Calculated properties

Al (space group Fm3̄m), Cu_Al–Cu_Al defect pair, supercell size: 108 sites; PBEsol on rescaled r2SCAN geometries (remark: the same calculation in r2SCAN missed its lab check on indium's pairs in Cu and Ag; may not be converged with the k-mesh); binding energy of the lowest-energy configuration found (positive = attractive) 0.048 eV
bare wurtzite ZnO(10-10), ordered monolayer of the sulfonic acid C6H6O3S (R-SO3H → RSO3* + H*, R = phenyl, H* on a surface anion), 2.39 molecules per nm², 2 per cell; rev-vdW-DF2 (remark: this kind of calculation missed its lab check; such changes were mostly too negative); work function shift ΔΦ on coating (vacuum-level step, excluding band bending) -0.68 eV
gaseous Rh(NH2)(OAc)2, name: bis(acetato)(amido)rhodium; binary-encounter-Bethe (BEB) theory on G0W0 levels//ωB97X-D3(BJ) (remark: not checked against measurements); Maxwell-averaged electron ionisation rate coefficient ⟨σv⟩ at Te = 2 eV 6.3e-16 m³/s; Maxwell-averaged electron ionisation rate coefficient ⟨σv⟩ at Te = 3 eV 4.9e-15 m³/s; Maxwell-averaged electron ionisation rate coefficient ⟨σv⟩ at Te = 5 eV 3.1e-14 m³/s; Maxwell-averaged electron ionisation rate coefficient ⟨σv⟩ at Te = 10 eV 1.6e-13 m³/s
the gas-phase dissociation TeH(NHtBu) → TeH + NHtBu; CCSD(T)//ωB97X-D3(BJ) (remark: not checked against measurements); bond dissociation energy at 0 K 1.97 eV
gaseous YH(NEtMe)2, name: bis(ethylmethylamido)hydridoyttrium; G0W0@ωB97X-D3(BJ)//ωB97X-D3(BJ) (remark: not checked against measurements); electron binding energy of occupied level 19, numbered downward from the highest with degenerate levels taken together 23.8 eV; electron binding energy of occupied level 20, numbered downward from the highest with degenerate levels taken together 26.7 eV; electron binding energy of occupied level 21, numbered downward from the highest with degenerate levels taken together 31.6 eV
gas-phase dissociative electron attachment e⁻ + SiF2(NHtBu) → SiF(NHtBu)⁻ + F; CCSD(T)//ωB97X-D3(BJ) (remark: not checked against measurements); thermodynamic threshold (T = 0 K) 4.78 eV
CH₂CHCHCH₂ on the Hf/N-terminated (100) surface of HfN; r2SCAN+rVV10//rev-vdW-DF2 (remark: the same calculation in rev-vdW-DF2 missed its lab check); energy of adsorption (negative = exothermic) -2.96 eV; formation energy ΔEf with respect to gaseous CH₄ and H₂ 2.39 eV
non-crystalline In-Zn oxide of metal composition In:Zn = 1:1, O atom (bonded to 2 In and 2 Zn; to 2 In and 3 Zn without the defect; 3.80 Å from the defect) at interstitial H (charge -1; as H on metal; nearest metals Zn at 1.7 Å, In at 1.9 Å, Zn at 2.9 Å, Zn at 3.3 Å and Zn at 3.4 Å); DFT (r2SCAN) (remark: such values missed their lab check; a learned potential made the glass; usually not the lowest form at this charge; includes a lasting rearrangement of the glass); oxygen-17 quadrupolar coupling C_Q 1.91 MHz; ηQ 0.64
hydroxylated monoclinic ZrO2(-111), with 4.5 bridging OH per nm², surface Zr atom (bonded to 6 O, and to N of the adsorbate; 1.5 Å below the adsorbate-free surface's top heavy atom; one of 2 alike) beside intact adsorbed ZrCp(NMe2)3, coverage 0.75 per nm²; r2SCAN ΔSCF on r2SCAN+rVV10 geometries (remark: its lab check passed, but had no case like this; partly dissociated, with a bond stretched by over 18%; its calibration, in a metal, may not carry over; a bond of the surface opens; less sure for a transition metal in a compound); EB(Zr 3d5/2) (adsorbate-free surface E_vac = 0, calibrated to one experimental line) 186.06 eV
amorphous Ga-Zn oxide (Ga:Zn = 5:1), O atom (of a hydroxyl; neighbours Ga at 1.92 Å (which has 5 O), Ga at 1.95 Å (4 O); H at 0.989 Å; 0.99 Å from the defect) at interstitial H (charge +1; as a hydroxyl; nearest metals Ga at 2.4 Å, Ga at 2.4 Å, Ga at 2.4 Å, Ga at 2.5 Å and Ga at 2.9 Å), 1 eV broadening, energy scale calibrated to ZnO's measured peak; r2SCAN with a full core hole (remark: such values missed their lab check; a learned potential made the glass); onset energy of the oxygen K-edge NEXAFS spectrum at the 0.25 Mb level 534.43 eV; E_centroid (O K-edge XAS, 528–548 eV) 539.62 eV; photon energy hν of the single maximum in the O K-edge photoabsorption cross-section 538.5 eV
reaction Al(C₂H₅)₃* → Al(C₂H₅)₂* + C₂H₅* on Al/Ni-terminated NiAl(110) precovered with 0.6 iPr-amd per nm², 1.64 nm² cell, iPr-amd: N,N'-diisopropylacetamidinate; RPBE//rev-vdW-DF2; transition-state energy relative to the gas-phase reactant 0.57 eV
wurtzite AlN (space group P63mc), B on Al's site next to interstitial N, charge +1, spin 1, about Cs symmetry, nucleus: B with 4 N at 1.61 to 1.63 Å, part of the defect, 1.62 Å from the atom with the most spin; hybrid DFT (HSE06) (remark: the ground state is unsure; in a test radical the isotropic part was over 25% off the all-electron value); smallest-magnitude principal value of the ¹¹B hyperfine tensor 7.52 MHz; boron-11 HFC principal value (second largest in magnitude) 7.80 MHz; principal ¹¹B hyperfine coupling constant with the largest absolute value 22.6 MHz; core spin-polarisation contribution to the ¹¹B Fermi contact term -2.65 MHz
clean α-Al₂O₃(0001) surface, surface Al atom (bonded to 3 O, and to Cl of the adsorbate; 0.3 Å above the adsorbate-free surface's top heavy atom) beside intact adsorbed SiH3Cl, adsorption density 0.73 nm⁻²; r2SCAN+rVV10 (remark: partly dissociated, with a bond stretched by over 18%; at best metastable, as a reacted form is lower; a bond of the surface opens); smallest bond length d(Al–O) 1.71 Å; largest bond length d(Al–O) 1.74 Å; Al–Cl bond length to the adsorbate 2.20 Å
perovskite superlattice with BaTiO₃ and BaZrO₃ layered parallel to the (110) plane, P4mm phase, stress-free 1/1 cation-layer sequence, a ≤ b along the pseudocubic axes; DFT (PBEsol) (remark: not checked against measurements); unit cell parameter a 4.053 Å; cell length b 4.053 Å; unit-cell edge length c 4.169 Å; volume per formula unit 68.48 Å3; ⟨B–X–B⟩ angle (B = octahedral cation, X = bridging anion) 175.1 deg
the reaction Pt(cyclo[C(CH2)CHCHCHCH])* → Pt* + cyclo[C(CH2)CHCHCHCH]* on Pt(111); harmonic transition-state theory on rev-vdW-DF2 (remark: this method missed its lab check on barriers); log10 of the reverse rate constant in s⁻¹ at 300 °C, per site at unit coverages 8.5
hydroxylated anatase TiO₂(001) surface (4.7 terminal OH/nm²), O atom (in C2H7O3Ti; bonded to C and Ti, and to Ti of the surface) of the adsorbed product of the step O-Ti(OMe)3* + H2O → O-Ti(OH)(OMe)2* + MeOH (earlier: Ti(OMe)4 monomer binds at O-H and loses OMe as MeOH), adsorption density 0.78 nm⁻²; r2SCAN ΔSCF on r2SCAN+rVV10 geometries (remark: not checked against measurements; the real surface's full reconstruction is left out; the product may have lower forms); core-level O 1s binding-energy shift (relative to O bonded to C and Ti in gaseous Ti(OMe)4) 0.34 eV; initial-state part of the O 1s shift (relative to O bonded to C and Ti in gaseous Ti(OMe)4) 1.69 eV; final-state (screening) part of the O 1s shift (relative to O bonded to C and Ti in gaseous Ti(OMe)4) -1.35 eV
GaInO₄Zn (space group P2/m), nitrogen at the oxygen position complexed with tungsten at the indium position, Ga and Zn ordered in rows, charge +1, spin 1/2, on the In site with 6 O at a mean 2.19 Å and the O site with 1 Ga and 3 In at a mean 2.15 Å, about Cs symmetry, nucleus: Zn with 4 O at 1.96 to 2.02 Å, 3.64 Å from the atom with the most spin, mean of 2 alike; PBEsol on HSE06 geometries (remark: sensitive to the k-mesh); CQ(⁶⁷Zn) 5.33 MHz; integrated spin magnetization in the atom's Voronoi volume 0.001 electrons
A-La₂O₃, germanium at the lanthanum position, charge -2, spin 1/2, about C1 symmetry, nucleus: La with 7 O at 2.34 to 2.81 Å, 3.89 Å from the atom with the most spin; DD-PBE0 on HSE06 geometries (remark: this charge is never the stable one); integrated spin magnetization in the atom's Voronoi volume 0.005 electrons
TiN(111) covered by 2/3 ML O + 1/3 ML OH, both on the N sites that continue the bulk lattice, C atom (bonded to 2 F, and to O and Ti of the surface) of intact adsorbed CF2, adsorption density 1.08 nm⁻²; PBEsol ΔSCF on r2SCAN+rVV10 geometries (remark: not checked against measurements; an idealized termination; at best metastable, as a reacted form is lower); XPS chemical shift of C 1s vs. C bonded to 2 F in CF₂(g) (adsorbate-free surface work function added) -5.76 eV
non-crystalline In-Ga oxide of metal composition In:Ga = 1:2, O atom (neighbours Ga at 1.83 Å (which has 4 O), Ga at 1.93 Å (4 O), Ga at 1.94 Å (5 O)), no defects, quench #6, broadening = 1 eV, energy calibrated to expt. ZnO peak; r2SCAN with half a core hole (remark: not checked against measurements; a learned potential made the glass); oxygen K-edge photoabsorption cross section at peak 1 of 2 1.33 Mb; O K-edge XAS intensity at the top of peak 2 of 2 (as a cross section) 1.09 Mb
first intermediate of Si-N bond cleavage by HF₂⁻ in the silicon nitride cluster model SiF₃-N(SiH₃)₂ in aqueous solution, 1 further explicit water, etchant at 1 mol/L, associative path; at this point: adduct; B3LYP-D4/C-PCM; Si–N_LG distance (LG: leaving group) 1.735 Å
4H-CSi, sulfur at the silicon position complexed with a vacant silicon site, ground-state configuration along the migration path; DFT (r2SCAN) (remark: a rival form or path lies close; the supercell may bias an open shell's anisotropy; not checked against measurements); min eig(Pij), elastic dipole tensor, q = +1, EF − E_VBM = 0 (positive for expansion) -30.9 eV; P2 (principal elastic dipole components ordered P1 ≤ P2 ≤ P3, positive = expansive), q = +1, EF = E_VBM -7.3 eV; most positive principal value of the elastic dipole tensor for charge state +1, Fermi level pinned at the VBM (positive for an expansive defect) 0.9 eV
V_In near the interface of Al₂O₃ with cation-terminated In₀.₅Ga₀.₅As(001), 6.4 Å into the In0.5Ga0.5As from interface 2, the lower cation-terminated (001) face of In0.5Ga0.5As against Al2O3, at a site bonded to 4 As, Fermi level at the VBM of In0.5Ga0.5As, against tetragonal In; DFT (r2SCAN) (remark: one site in one model; the defect moves or rebonds away from this site; not checked against measurements); E_form(q = +3) 3.24 eV; E_form(q = +2) 3.62 eV; E_form(q = +1) 3.13 eV; E_form(q = 0) 3.56 eV
SiO2 on Si0.5Ge0.5(001) strained to Si, O atom (bonded to 2 Si at 1.64 to 1.66 Å with an angle of 161°; 2.6 Å from the defect's centre; 2.9 Å into the amorphous SiO2 from the interface) at an O vacancy (charge 0; 2.2 Å into the amorphous SiO2 from the interface) in a stack; hybrid DFT (HSE06) (remark: one small model of the interface; the alloy is an ordered stand-in); O IAO charge (ground state) -0.91 e
rutile SnO2 (space group P42/mnm), Se on O's site, neutral, Se relaxed off the site; DFT (PBEsol); minimum principal value of the onsite force-constant tensor Φii of the selenium atom 7.6 eV/Å²; on-site IFC of Se (intermediate axis) 15.0 eV/Å²; largest eigenvalue of the on-site force-constant matrix of Se 28.5 eV/Å²
interstitial N in the subsurface of Sc-terminated ScSi(010), axes c < a < b, the most weakly bound atom of an adsorbed layer of 5.2 N atoms/nm² (3 per cell), with the others left on the surface, most stable site up to 2.15 Å deep; rev-vdW-DF2; Δr_max of the host atoms (due to all N in the cell) 0.74 Å; substrate distortion energy E_dist per cell from all nitrogen atoms combined 1.63 eV
perovskite superlattice with SrTiO₃ and SrZrO₃ layered parallel to the (110) plane, alternating 2 and 2 cation planes, zero stress; r2SCAN+rVV10 (remark: not checked against measurements); ΔE vs. 0.5 SrTiO₃ (perovskite) + 0.5 SrZrO₃ (perovskite) 88.8 meV per formula unit
an O vacancy with added 2 H near the interface of orthorhombic Hf0.5Zr0.5O2(100) on amorphous SiO2, 1.8 Å into the orthorhombic Hf0.5Zr0.5O2 from interface 1; HISS (remark: one site in one model; the defect moves or rebonds away from this site; a nearby site is lower; a lower state of another sort isn't counted; not checked against measurements); total detachment energy of 2 H to free atoms at unchanged charge state +2 2.31 eV
monoclinic Ga₂O₃, titanium at the gallium position complexed with a vacant oxygen site, 6 O around the Ga site (mean 2.00 Å) and 3 Ga around the O site (mean 1.87 Å), M = 1 μ_B for charge +2, 0 μ_B for charge +1, charge +2 in its metastable form; DD-r2SCAN (remark: one charge is never the lowest (negative U); the pair isn't bound at some charges; such values missed their lab check); classical (Franck-Condon) emission energy for radiative electron capture at charge +2 1.60 eV; vertical photoionization energy for electron emission from charge state +1 4.48 eV
gas-phase ion-pair formation e⁻ + WCl5(NHtBu) → WCl5⁻ + NHtBu⁺ (rearranged) + e⁻; ωB97M-V//ωB97X-D3(BJ) (remark: not checked against measurements; far from the other functionals); thermodynamic threshold (T = 0 K) 3.33 eV
reaction Ni(Me-amd)2* + H* → Ni(Me-amd)* + HMe-amd* on Ni/Si-terminated NiSi(010) (axes b < a < c), HMe-amd: N,N'-dimethylacetamidine, Me-amd: N,N'-dimethylacetamidinate; harmonic transition-state theory on rev-vdW-DF2 (remark: this method missed its lab check on barriers; the surface itself rearranges; only an estimate, as no saddle converged); log10 of the forward reaction rate per site in s⁻¹ at unit coverages and 200 °C 5.4; log10 of the forward reaction rate per site in s⁻¹ at unit coverages and 300 °C 6.8; log10 of the forward reaction rate per site in s⁻¹ at unit coverages and 400 °C 7.8; log10 of the reverse rate constant in s⁻¹ at 300 °C, per site at unit coverages 2.4
reaction Ni(acac)2* → Ni(acac)* + acac* on Al-terminated Ni2Al3(10-11), acac: acetylacetonate; rev-vdW-DF2; transition-state Ni–O bond length for the bond being broken 2.94 Å; ν‡ (magnitude of the imaginary frequency, fixed slab) 12 cm-1; transition-state net Bader charge of the adsorbate -4.77 e; ΔE_ZPE‡ for the forward reaction -0.01 eV